Relaxed structures from a DFT study of CH3CH2CH2 adsorbed on Al/Cu-terminated θ-CuAl2(101)

They can include metastable forms and reference structures, such as a clean host or a free molecule. Learned potentials proposed many of the starting structures, and made any amorphous part.

A slab (Al48C3Cu24H7), relaxed in rev-vdW-DF2 with the first 30 atoms held:
82
Lattice="12.0884 0 0 -3.0221 11.6434 0 0 0 25" pbc="T T F"
Al 3.979 2.763 6
Al 10.023 2.763 6
Al 0.957 6.644 6
Al 7.001 6.644 6
Al -2.065 10.525 6
Al 3.979 10.525 6
Cu 0 1.254 6.348
Cu 6.044 1.254 6.348
Cu 3.022 5.135 6.348
Cu 9.066 5.135 6.348
Cu 0 9.016 6.348
Cu 6.044 9.016 6.348
Al 0.957 3.626 6.696
Al 7.001 3.626 6.696
Al 3.979 7.507 6.696
Al 10.023 7.507 6.696
Al 0.957 11.388 6.696
Al 7.001 11.388 6.696
Al 2.065 1.235 7.896
Al 8.11 1.235 7.896
Al -0.957 5.116 7.896
Al 5.088 5.116 7.896
Al 2.065 8.997 7.896
Al 8.11 8.997 7.896
Cu 3.022 3.607 8.244
Cu 9.066 3.607 8.244
Cu 0 7.488 8.244
Cu 6.044 7.488 8.244
Cu 3.022 11.369 8.244
Cu 9.066 11.369 8.244
Al 5.075 2.087 8.591
Al 11.11 2.076 8.591
Al 2.038 5.953 8.583
Al 8.087 5.958 8.591
Al 5.048 9.838 8.589
Al -0.95 9.851 8.626
Al 0.957 3.568 9.75
Al 3.997 7.427 9.715
Al 7.018 3.565 9.762
Al 10.03 7.439 9.758
Al 7.006 11.321 9.75
Al 0.983 11.367 9.764
Cu 9.044 2.033 10.144
Cu 2.996 2.059 10.125
Cu -0.022 5.919 10.146
Cu 6.031 5.915 10.148
Cu 9.052 9.803 10.143
Cu 2.986 9.809 10.191
Al 0.938 0.521 10.481
Al 6.989 0.487 10.52
Al 4.001 4.367 10.492
Al 10.016 4.368 10.505
Al 0.96 8.246 10.519
Al 7.034 8.231 10.499
Al 2.019 5.825 11.632
Al 5.082 9.745 11.573
Al 5.012 1.988 11.662
Al 11.071 1.997 11.658
Al 8.058 5.868 11.657
Al -1.017 9.789 11.657
Cu 9.088 0.414 12.031
Cu 2.984 0.457 11.988
Cu 0.004 4.3 12.031
Cu 6.073 4.279 12.034
Cu 3.088 8.1 11.958
Cu 9.095 8.186 12.032
Al 1.657 2.533 12.344
Al 7.699 2.491 12.344
Al -1.382 6.374 12.341
Al 1.638 10.337 12.326
Al 7.716 10.276 12.341
Al 4.7 6.335 12.364
C 2.363 10.056 14.184
H -0.042 8.582 14.319
H 3.015 9.167 14.272
H 3.036 10.928 14.298
H 0.602 10.878 15.162
C 0.493 8.719 15.275
C 1.289 10.021 15.278
H 1.159 7.85 15.403
H -0.258 8.695 16.078
H 1.771 10.146 16.265

A slab (Al48C3Cu24H7), relaxed in rev-vdW-DF2 with the first 30 atoms held:
82
Lattice="12.0884 0 0 -3.0221 11.6434 0 0 0 25" pbc="T T F"
Al 3.979 2.763 6
Al 10.023 2.763 6
Al 0.957 6.644 6
Al 7.001 6.644 6
Al -2.065 10.525 6
Al 3.979 10.525 6
Cu 0 1.254 6.348
Cu 6.044 1.254 6.348
Cu 3.022 5.135 6.348
Cu 9.066 5.135 6.348
Cu 0 9.016 6.348
Cu 6.044 9.016 6.348
Al 0.957 3.626 6.696
Al 7.001 3.626 6.696
Al 3.979 7.507 6.696
Al 10.023 7.507 6.696
Al 0.957 11.388 6.696
Al 7.001 11.388 6.696
Al 2.065 1.235 7.896
Al 8.11 1.235 7.896
Al -0.957 5.116 7.896
Al 5.088 5.116 7.896
Al 2.065 8.997 7.896
Al 8.11 8.997 7.896
Cu 3.022 3.607 8.244
Cu 9.066 3.607 8.244
Cu 0 7.488 8.244
Cu 6.044 7.488 8.244
Cu 3.022 11.369 8.244
Cu 9.066 11.369 8.244
Al 5.066 2.077 8.593
Al 11.109 2.074 8.585
Al 2.026 5.956 8.59
Al 8.113 5.968 8.622
Al 5.066 9.839 8.591
Al -0.967 9.851 8.592
Al 0.974 3.55 9.727
Al 7.003 11.329 9.75
Al 7.009 3.558 9.761
Al 3.984 7.44 9.75
Al 10.044 7.486 9.753
Al 0.974 11.328 9.762
Cu 3.009 2.034 10.149
Cu 9.045 2.036 10.143
Cu 6.03 5.921 10.144
Cu 3.001 9.796 10.144
Cu 9.043 9.82 10.125
Cu -0.037 5.927 10.189
Al 0.981 0.484 10.49
Al 6.996 0.488 10.508
Al 4.011 4.35 10.501
Al 10.028 4.362 10.511
Al 0.945 8.249 10.521
Al 6.987 8.28 10.482
Al 11.09 1.948 11.626
Al 2.06 5.868 11.572
Al 5.038 1.987 11.657
Al 8.047 5.901 11.661
Al -1.032 9.744 11.671
Al 5.03 9.759 11.656
Cu 3.052 0.396 12.034
Cu 9.074 0.42 12.031
Cu 0.065 4.229 11.979
Cu 6.071 4.303 12.036
Cu 3.046 8.178 12.031
Cu 9.032 8.218 11.989
Al 7.696 2.503 12.345
Al 4.695 6.396 12.342
Al -1.392 6.458 12.307
Al 1.656 10.252 12.345
Al 7.702 10.294 12.344
Al 1.678 2.451 12.363
C -0.801 5.881 14.142
H -0.175 4.963 14.161
H -0.124 6.688 14.483
H 9.433 4.911 14.723
C 10.105 5.702 15.104
H 9.499 6.625 15.121
H -0.967 4.406 16.532
C 10.551 5.348 16.523
H -0.888 6.135 16.938
H 9.69 5.229 17.197

A slab (Al48C3Cu24H7), relaxed in rev-vdW-DF2 with the first 30 atoms held:
82
Lattice="12.0884 0 0 -3.0221 11.6434 0 0 0 25" pbc="T T F"
Al 3.979 2.763 6
Al 10.023 2.763 6
Al 0.957 6.644 6
Al 7.001 6.644 6
Al -2.065 10.525 6
Al 3.979 10.525 6
Cu 0 1.254 6.348
Cu 6.044 1.254 6.348
Cu 3.022 5.135 6.348
Cu 9.066 5.135 6.348
Cu 0 9.016 6.348
Cu 6.044 9.016 6.348
Al 0.957 3.626 6.696
Al 7.001 3.626 6.696
Al 3.979 7.507 6.696
Al 10.023 7.507 6.696
Al 0.957 11.388 6.696
Al 7.001 11.388 6.696
Al 2.065 1.235 7.896
Al 8.11 1.235 7.896
Al -0.957 5.116 7.896
Al 5.088 5.116 7.896
Al 2.065 8.997 7.896
Al 8.11 8.997 7.896
Cu 3.022 3.607 8.244
Cu 9.066 3.607 8.244
Cu 0 7.488 8.244
Cu 6.044 7.488 8.244
Cu 3.022 11.369 8.244
Cu 9.066 11.369 8.244
Al 5.075 2.087 8.591
Al 11.11 2.076 8.591
Al 2.038 5.953 8.582
Al 8.087 5.958 8.591
Al 5.048 9.838 8.59
Al -0.95 9.851 8.626
Al 0.957 3.568 9.749
Al 3.997 7.426 9.714
Al 7.018 3.566 9.762
Al 10.03 7.44 9.758
Al 7.006 11.322 9.75
Al 0.983 11.367 9.763
Cu 9.044 2.033 10.144
Cu 2.995 2.06 10.124
Cu -0.023 5.919 10.145
Cu 6.031 5.915 10.149
Cu 9.051 9.803 10.143
Cu 2.986 9.809 10.191
Al 0.937 0.522 10.48
Al 6.989 0.487 10.52
Al 4.001 4.368 10.492
Al 10.016 4.369 10.506
Al 0.959 8.246 10.519
Al 7.033 8.232 10.5
Al 2.019 5.825 11.632
Al 5.08 9.744 11.576
Al 5.012 1.988 11.661
Al 11.07 1.998 11.658
Al 8.058 5.869 11.658
Al -1.016 9.79 11.656
Cu 9.087 0.414 12.03
Cu 2.983 0.458 11.986
Cu 0.003 4.3 12.031
Cu 6.073 4.28 12.034
Cu 3.087 8.099 11.956
Cu 9.095 8.186 12.032
Al 1.656 2.534 12.344
Al 7.699 2.491 12.344
Al -1.378 6.379 12.341
Al 1.639 10.34 12.326
Al 7.715 10.277 12.341
Al 4.701 6.337 12.363
C 2.364 10.082 14.186
H 2.961 9.157 14.297
H 3.089 10.915 14.267
H -0.133 8.771 14.383
H 0.666 11.045 15.146
C 0.419 8.903 15.33
C 1.298 10.15 15.287
H 1.028 7.996 15.48
H -0.323 8.953 16.14
H 1.795 10.274 16.266

A slab (Al48C3Cu24H7), relaxed in rev-vdW-DF2 with the first 30 atoms held:
82
Lattice="12.0884 0 0 -3.0221 11.6434 0 0 0 25" pbc="T T F"
Al 3.979 2.763 6
Al 10.023 2.763 6
Al 0.957 6.644 6
Al 7.001 6.644 6
Al -2.065 10.525 6
Al 3.979 10.525 6
Cu 0 1.254 6.348
Cu 6.044 1.254 6.348
Cu 3.022 5.135 6.348
Cu 9.066 5.135 6.348
Cu 0 9.016 6.348
Cu 6.044 9.016 6.348
Al 0.957 3.626 6.696
Al 7.001 3.626 6.696
Al 3.979 7.507 6.696
Al 10.023 7.507 6.696
Al 0.957 11.388 6.696
Al 7.001 11.388 6.696
Al 2.065 1.235 7.896
Al 8.11 1.235 7.896
Al -0.957 5.116 7.896
Al 5.088 5.116 7.896
Al 2.065 8.997 7.896
Al 8.11 8.997 7.896
Cu 3.022 3.607 8.244
Cu 9.066 3.607 8.244
Cu 0 7.488 8.244
Cu 6.044 7.488 8.244
Cu 3.022 11.369 8.244
Cu 9.066 11.369 8.244
Al 5.067 2.076 8.591
Al 11.12 2.087 8.592
Al 2.044 5.957 8.592
Al 8.086 5.955 8.583
Al -0.999 9.836 8.589
Al 5.092 9.851 8.623
Al 7.004 3.567 9.749
Al 10.039 7.431 9.726
Al 0.961 11.32 9.748
Al 0.973 3.567 9.759
Al 3.986 7.44 9.76
Al 7.026 11.366 9.761
Cu 3.001 2.034 10.142
Cu 9.043 2.057 10.126
Cu -0.014 5.915 10.148
Cu 6.022 5.917 10.144
Cu 3.004 9.801 10.143
Cu 9.025 9.81 10.194
Al 0.944 0.488 10.523
Al 6.986 0.517 10.481
Al 3.974 4.37 10.507
Al 10.049 4.364 10.49
Al 0.988 8.229 10.499
Al 7.005 8.24 10.508
Al 8.069 5.827 11.623
Al -0.963 9.746 11.567
Al 5.032 1.999 11.653
Al 11.06 1.983 11.669
Al 2.014 5.865 11.658
Al 5.01 9.778 11.662
Cu 3.05 0.417 12.027
Cu 9.031 0.453 11.99
Cu 0.028 4.279 12.034
Cu 6.052 4.302 12.03
Cu 9.133 8.109 11.978
Cu 3.043 8.18 12.035
Al 1.662 2.499 12.338
Al 7.703 2.532 12.342
Al 4.673 6.384 12.343
Al 1.667 10.271 12.342
Al 7.631 10.296 12.322
Al -1.343 6.333 12.362
H -2.102 11.117 14.148
H 8.833 8.819 14.195
C 8.269 9.776 14.16
H 7.349 9.592 14.745
C 9.12 10.884 14.796
H 11.553 0.174 14.851
H -1.828 9.608 16.143
C -2.457 10.511 16.189
H -1.855 11.322 16.625
H 8.794 10.301 16.872

A slab (Al48C3Cu24H7), relaxed in rev-vdW-DF2 with the first 30 atoms held:
82
Lattice="12.0884 0 0 -3.0221 11.6434 0 0 0 25" pbc="T T F"
Al 3.979 2.763 6
Al 10.023 2.763 6
Al 0.957 6.644 6
Al 7.001 6.644 6
Al -2.065 10.525 6
Al 3.979 10.525 6
Cu 0 1.254 6.348
Cu 6.044 1.254 6.348
Cu 3.022 5.135 6.348
Cu 9.066 5.135 6.348
Cu 0 9.016 6.348
Cu 6.044 9.016 6.348
Al 0.957 3.626 6.696
Al 7.001 3.626 6.696
Al 3.979 7.507 6.696
Al 10.023 7.507 6.696
Al 0.957 11.388 6.696
Al 7.001 11.388 6.696
Al 2.065 1.235 7.896
Al 8.11 1.235 7.896
Al -0.957 5.116 7.896
Al 5.088 5.116 7.896
Al 2.065 8.997 7.896
Al 8.11 8.997 7.896
Cu 3.022 3.607 8.244
Cu 9.066 3.607 8.244
Cu 0 7.488 8.244
Cu 6.044 7.488 8.244
Cu 3.022 11.369 8.244
Cu 9.066 11.369 8.244
Al 5.045 2.073 8.591
Al 11.137 2.09 8.625
Al 2.053 5.969 8.588
Al 8.088 5.957 8.59
Al -0.982 9.836 8.583
Al 5.066 9.839 8.592
Al 7.005 3.558 9.749
Al 10.023 7.45 9.749
Al 0.973 11.31 9.722
Al 0.985 3.602 9.764
Al 3.995 7.449 9.758
Al 7.008 11.322 9.759
Cu 9.048 2.04 10.143
Cu -0.027 5.94 10.125
Cu 6.022 5.915 10.143
Cu 3.009 9.798 10.147
Cu 9.043 9.8 10.144
Cu 2.981 2.047 10.197
Al 0.959 0.479 10.511
Al 7.031 0.47 10.499
Al 3.971 4.363 10.523
Al 10.002 4.402 10.479
Al 0.98 8.252 10.486
Al 6.994 8.252 10.507
Al 5.08 1.982 11.573
Al 2.004 5.875 11.631
Al -0.999 9.707 11.623
Al 11.055 2.018 11.662
Al 8.05 5.881 11.655
Al 5.036 9.749 11.658
Cu 3.089 0.342 11.971
Cu 9.088 0.42 12.035
Cu -0.035 4.337 11.983
Cu 6.07 4.298 12.03
Cu 3.052 8.163 12.032
Cu 9.07 8.184 12.03
Al 1.591 2.538 12.332
Al 7.711 2.51 12.342
Al -1.37 6.413 12.34
Al 4.684 6.38 12.338
Al 7.694 10.267 12.343
Al 1.679 10.213 12.362
H 2.726 1.005 14.158
C 2.203 1.984 14.178
H 3.924 3.329 14.236
H 1.826 4.764 14.489
H 1.273 1.799 14.748
C 3.086 3.023 14.89
C 2.314 4.26 15.341
H 3.558 2.554 15.772
H 2.975 4.993 15.826
H 1.52 3.991 16.054
